DFT results

| Crystal | Case | Functional | Theoretical gap between the filled and empty levels at Γ (in a periodic sheet of 96 atoms) [eV] |
|---|---|---|---|
| one NH3 molecule on free-standing monolayer h-BN with a triangular nine-atom hole (six B and three N) whose 9 rim atoms each carry one H | at the TS for diffusion through the layer | HSE06-D3(BJ) on r2SCAN+rVV10 geometries | 5.22 |